Computed values

We ran DD-PBE0 on STHs (O-O peroxide defect, q = +2) in a-In-Zn-O (In/Zn = 1/3) (on atoms within a few Å of an O site at the top of the valence band, originally bonded to Zn at 1.90 Å, Zn at 1.92 Å, Zn at 2.01 Å, Zn at 2.06 Å, Fermi level at the conduction band minimum, against the perfect film) (remark: a learned potential made the glass; not checked against measurements, and a related check on crystals missed; one site in one model) and found that its formation energy in charge state +2 is 3.70 eV. When Cl_i in a-InGaZnO4 (at a site where it rests at charge -1 as a chloride ion, with Cl bonded to In at 2.47 Å, In at 2.68 Å, Zn at 2.70 Å, In at 2.82 Å, Fermi level at the conduction band minimum, against ½Cl2) is calculated with DD-PBE0 (remark: a learned potential made the glass; not checked against measurements; one site in one model), the formation energy in charge state -1 is -1.02 eV. When CH3N* on Co(0001) is calculated with rev-vdW-DF2 (remark: this method missed its lab check), the formation energy referenced to gas-phase CH4, NH3 and H2 is 0.34 eV. When RuO adsorbed on Ru(0001) precovered with 3.9 O per nm² (1.02 nm² cell) is calculated with rev-vdW-DF2 (remark: this method missed its lab check on clean surfaces), the E_form (ref. Ru(s), H2O(g), H2(g)) is 1.96 eV and the ΔΔE_ads vs. clean surface (positive = weaker binding) is 0.74 eV. When surface-bound C2H5 on silicon-terminated TaSi2(10-12) is calculated with r²SCAN+rVV10//rev-vdW-DF2 (remark: the same calculation in rev-vdW-DF2 missed its lab check), the reaction energy of formation from gaseous CH4 and gaseous H2 is 0.62 eV. When interstitial O in amorphous In-Ga-Zn oxide (In:Ga:Zn = 5:1:3) (at a site where it rests at charge 0 as a peroxide ion, with O bonded to Zn at 2.02 Å, Zn at 2.10 Å, In at 2.23 Å, and O bonded to Zn at 2.00 Å, In at 2.31 Å, Fermi level at the conduction band minimum, against ½O2) is calculated with HISS (remark: a learned potential made the glass; not checked against measurements, and a related check on crystals missed; one site in one model), the formation energy in charge state 0 is 0.65 eV and the formation energy in charge state -2 is -1.87 eV. When CH2CCHC adsorbed on Co/Si-terminated CoSi2(110) is calculated with rev-vdW-DF2 (remark: this method missed its lab check), the reaction energy of formation from gaseous CH4 and gaseous H2 is 4.67 eV. We ran optB88-vdW//rev-vdW-DF2 on surface-bound Al(CH3)3Cl on aluminum-terminated RuAl(100) (remark: the same calculation in rev-vdW-DF2 missed its lab check; an adsorbate has partly split) and found that its E_f (vs. Al(s), CH4(g), HCl(g), H2(g)) is -1.58 eV. We ran optB88-vdW//rev-vdW-DF2 on Sc(N(CH3)2) adsorbed on Al/Sc-terminated Al3Sc(111) (remark: the same calculation in rev-vdW-DF2 missed its lab check) and found that its E_f (vs. Sc(s), CH4(g), NH3(g), H2(g)) is 0.54 eV. When fluorine incorporated in place of oxygen in the amorphous In2O3 network (on a threefold O site with In neighbors at 2.04, 2.05 and 2.10 Å in the pristine host, Fermi energy at the conduction band edge, with respect to ½F2 and ½O2) is calculated with HSE06 (remark: a learned potential made the glass; not checked against measurements; one site in one model; may include the glass's own relaxation; the ion has left its site, so it's more like an interstitial near a neutral vacancy), the formation energy in charge state -1 is -0.12 eV. We ran HISS on O_i in a-In-Zn-O (In:Zn = 1:5) (at a site where it rests at charge 0 as a peroxide ion, with O bonded to Zn at 1.96 Å, Zn at 2.01 Å, Zn at 2.17 Å, and O bonded to Zn at 2.05 Å, In at 2.20 Å, Fermi level at the conduction band minimum, against ½O2) (remark: a learned potential made the glass; not checked against measurements, and a related check on crystals missed; one site in one model) and found that its formation energy in charge state 0 is 1.04 eV and its formation energy in charge state -2 is -0.87 eV. When CH2CH(CH)O* on Ir(211) is calculated with rev-vdW-DF2 (remark: this method missed its lab check), the formation energy referenced to gas-phase CH4, H2O and H2 is 2.40 eV.